Simulation summary

Within r2SCAN-D4/SMD//B3LYP-D4, the aqueous cleavage of the Si-O bond of Si(OSiH3)2(OH)-OSiH3 (a cluster model of SiO2) by H3PO4 (3 further explicit waters, etchant at 1 mol/L, associative path) (remark: this method missed its lab check) is found to have a Gibbs energy barrier at 25 °C (largest rise from the reactants or any minimum reached first) of 74.3 kJ/mol and a log10 of the Eyring rate per bond in s⁻¹ (25 °C, 1 mol/L of etchant) of -0.2.
the HF-induced splitting of the Si–N bond in a water-solvated silicon nitride cluster (Si(NHSiH3)2(NH2)-NH2) (3 further explicit waters, etchant at 1 mol/L, associative path) was studied in ωB97M-V/SMD//B3LYP-D4 (remark: this method missed its lab check; ωB97M-V's Si-N barriers are far below those from measured etch rates), where its Gibbs energy barrier at 25 °C (largest rise from the reactants or any minimum reached first) equals 19.1 kJ/mol and its log10 of the Eyring rate per bond in s⁻¹ (25 °C, 1 mol/L of etchant) equals 9.5.
the NH3-assisted In-P hydrolysis step in aqueous etching of InP (modeled by the In(OH)2(H2O)-PH2 cluster) (3 further explicit waters, etchant at 1 mol/L, an alternative to the lowest path found, a path on which the metal first binds the new group) was studied in ωB97M-V/SMD//B3LYP-D4 (remark: this method missed its lab check; the metal has fewer neighbors than in many solids, so may react far more easily than its film; the metal may hold too few waters; ωB97M-V's barriers on metals are below measured ones), where its Gibbs energy barrier at 25 °C (largest rise from the reactants or any minimum reached first) equals 108.0 kJ/mol.
Within LC-ωPBE-D3(BJ)/SMD//B3LYP-D4, the aqueous oxidation of the Si-Si bond of SiH3-SiH3 (a cluster model of silicon) by H2O2 with HF (3 further explicit waters, etchant at 1 mol/L, its parts already together, one-step oxidation) (remark: this method missed its lab check) is found to have a Gibbs energy barrier at 25 °C (largest rise from the reactants or any minimum reached first) of 151.6 kJ/mol and a log10 of the Eyring rate per bond in s⁻¹ (25 °C, 1 mol/L of preassociated etchant) of -13.8.
the breaking of the Si-O bond of Si(OH)3-OH with HF as the aqueous etchant (no further explicit waters, etchant at 1 mol/L, an alternative to the lowest path found, associative path) was studied in r2SCAN-D4/SMD//B3LYP-D4 (remark: this method missed its lab check), where its Gibbs energy barrier at 25 °C (largest rise from the reactants or any minimum reached first) equals 89.4 kJ/mol.
Within PBE0-D3(BJ)/SMD//B3LYP-D4, the reaction of H3PO4 with Sc(OH)2(H2O)–NHSc(OH)2(H2O) (model compound for ScN) that cleaves the Sc–N linkage in aqueous solution (3 further explicit waters, etchant at 1 mol/L, a path on which the metal first binds the new group) (remark: this method missed its lab check; rough, as its top isn't a saddle; the metal has fewer neighbors than in many solids, so may react far more easily than its film; the metal may hold too few waters; ωB97M-V's barriers on metals are below measured ones; forms with a further bridge, which can be much lower, were left out) is found to have a Gibbs energy barrier at 25 °C (largest rise from the reactants or any minimum reached first) of 52.8 kJ/mol and a log10 of the Eyring rate per bond in s⁻¹ (25 °C, 1 mol/L of etchant) of 3.5.
Within LC-ωPBE-D3(BJ)/SMD//B3LYP-D4, aqueous Ge-Sn scission with OH⁻ as the etching species (GeH2(OH)-SnH3 cluster for GeSn) (3 further explicit waters, etchant at 1 mol/L, direct path with no adduct) (remark: this method missed its lab check) is found to have a Gibbs energy barrier at 25 °C (largest rise from the reactants or any minimum reached first) of 86.0 kJ/mol and a log10 of the Eyring rate per bond in s⁻¹ (25 °C, 1 mol/L of etchant) of -2.3.
Within r2SCAN-D4/SMD//B3LYP-D4, Ge(GeH3)2F-H oxidation at the Ge-H bond (Ge cluster model, oxidant: H2O2, solvent: water) (3 further explicit waters, etchant at 1 mol/L, multistep oxidation) (remark: this method missed its lab check; ωB97M-V's barriers for Ge and SiGe are far above those from measured etch rates) is found to have a Gibbs energy barrier at 25 °C (largest rise from the reactants or any minimum reached first) of 103.5 kJ/mol and a log10 of the Eyring rate per bond in s⁻¹ (25 °C, 1 mol/L of etchant) of -5.3.
Within r2SCAN-D4/SMD//B3LYP-D4, the aqueous cleavage of the Si-O bond of Si(OH)2-O in the ring Si(OH)2O(SiH2O)3 (a cluster model of SiO2) by HF (3 further explicit waters, etchant at 1 mol/L, associative path) (remark: this method missed its lab check) is found to have a Gibbs energy barrier at 25 °C (largest rise from the reactants or any minimum reached first) of 48.9 kJ/mol and a log10 of the Eyring rate per bond in s⁻¹ (25 °C, 1 mol/L of etchant) of 4.2.
Within PBE0-D3(BJ)/SMD//B3LYP-D4, the aqueous cleavage of the Si-C bond of Si(OH)3-CH2SiH3 (a cluster model of SiC or SiCO) by two HF (3 further explicit waters, etchant at 1 mol/L, its parts already together, an alternative to the lowest path found, dissociative path) (remark: this method missed its lab check; rough, as a constrained structure stands in for a saddle) is found to have a Gibbs energy barrier at 25 °C (largest rise from the reactants or any minimum reached first) of 155.3 kJ/mol.
Within DLPNO-CCSD(T)/CBS//B3LYP-D4 plus ωB97M-V/SMD solvation, Si–H bond cleavage in Si(OH)2F-H by HF in aqueous solution (3 further explicit waters, etchant at 1 mol/L, an alternative to the lowest path found, associative path) (remark: this method missed its lab check) is found to have a Gibbs energy barrier at 25 °C (largest rise from the reactants or any minimum reached first) of 79.6 kJ/mol.
Within ωB97M-V/C-PCM//B3LYP-D4, cleavage of the Si–C bond in SiF3-CH3, a molecular model of low-k organosilicate glass, by the OH⁻ ion in water (no further explicit waters, etchant at 1 mol/L, associative path) (remark: this method missed its lab check; with so few waters the separated reactants lie too high, so the etchant seems too reactive) is found to have a Gibbs energy barrier at 25 °C (largest rise from the reactants or any minimum reached first) of 153.5 kJ/mol and a log10 of the Eyring rate per bond in s⁻¹ (25 °C, 1 mol/L of etchant) of -14.1.
Within LC-ωPBE-D3(BJ)/SMD//B3LYP-D4, the reaction of HF with Zr(OH)2F–OZr(OH)3 (model compound for ZrO2) that cleaves the Zr–O linkage in aqueous solution (3 further explicit waters, etchant at 1 mol/L, a path on which the metal first binds the new group) (remark: this method missed its lab check; another path, with a much lower barrier, may be taken instead; the metal has fewer neighbors than in many solids, so may react far more easily than its film; the metal may hold too few waters; ωB97M-V's barriers on metals are below measured ones; forms with a further bridge, which can be much lower, were left out) is found to have a Gibbs energy barrier at 25 °C (largest rise from the reactants or any minimum reached first) of 36.1 kJ/mol and a log10 of the Eyring rate per bond in s⁻¹ (25 °C, 1 mol/L of etchant) of 6.5.
Within ωB97M-V/C-PCM//B3LYP-D4, the Ge–H bond-breaking reaction between the HF2⁻ anion and the Ge model cluster GeH(GeH3)2-H with water as solvent (3 further explicit waters, etchant at 1 mol/L, direct path with no adduct) (remark: this method missed its lab check; ωB97M-V's barriers for Ge and SiGe are far above those from measured etch rates) is found to have a Gibbs energy barrier at 25 °C (largest rise from the reactants or any minimum reached first) of 140.2 kJ/mol and a log10 of the Eyring rate per bond in s⁻¹ (25 °C, 1 mol/L of etchant) of -11.8.
solution-phase Si–F scission by NH3 (halogen-etched silicon model cluster Si(SiH3)3–F, water as solvent) (3 further explicit waters, etchant at 1 mol/L, associative path) was studied in LC-ωPBE-D3(BJ)/SMD//B3LYP-D4 (remark: this method missed its lab check), where its Gibbs energy barrier at 25 °C (largest rise from the reactants or any minimum reached first) equals 73.2 kJ/mol and its log10 of the Eyring rate per bond in s⁻¹ (25 °C, 1 mol/L of etchant) equals 0.0.
Within ωB97M-V/C-PCM//B3LYP-D4, aqueous-phase Si–H bond breaking induced by OH⁻ in the Si(GeH3)2(SiH3)–H cluster representing SiGe (3 further explicit waters, etchant at 1 mol/L, an alternative to the lowest path found, associative path) (remark: this method missed its lab check) is found to have a Gibbs energy barrier at 25 °C (largest rise from the reactants or any minimum reached first) of 70.7 kJ/mol.